At the PET-OMAD-S (machine-learned potential) level, Ir2Si [Fm-3m] shows a shear modulus (Hill average) of 72.75 GPa, a Young's modulus (Hill average) of 200.1 GPa, an elastic constant C11 of 458.2 GPa, an elastic constant C12 of 172.6 GPa, an elastic constant C44 of 44.66 GPa and a Poisson's ratio (Hill average) of 0.376.